r²SCAN gives Y2Ni3Si2 in C2/m an elastic constant C<sub>46</sub> of 0.6 GPa.
r²SCAN gives NaCu(IO<sub>3</sub>)<sub>3</sub> in P-1 an elastic constant C<sub>44</sub> of 22.4 GPa, an elastic constant C<sub>55</sub> of 19.2 GPa, an elastic constant C<sub>66</sub> of 16.7 GPa, an elastic constant C<sub>14</sub> of -0.6 GPa, an elastic constant C<sub>15</sub> of 8.8 GPa and an elastic constant C<sub>16</sub> of -1.5 GPa.
r²SCAN predicts that Cu<sub>2</sub>GeSe<sub>3</sub> in Cc has an elastic constant C<sub>44</sub> of 24.2 GPa, an elastic constant C<sub>55</sub> of 25.0 GPa, an elastic constant C<sub>66</sub> of 34.2 GPa, an elastic constant C<sub>15</sub> of 10.8 GPa, an elastic constant C<sub>25</sub> of -10.6 GPa and an elastic constant C<sub>35</sub> of 0.5 GPa.
r2SCAN+rVV10 predicts that Ag<sub>2</sub>GeTe<sub>2</sub>S in Cmc2<sub>1</sub> has an elastic constant C<sub>44</sub> of 9.6 GPa, an elastic constant C<sub>55</sub> of 14.3 GPa and an elastic constant C<sub>66</sub> of 11.8 GPa.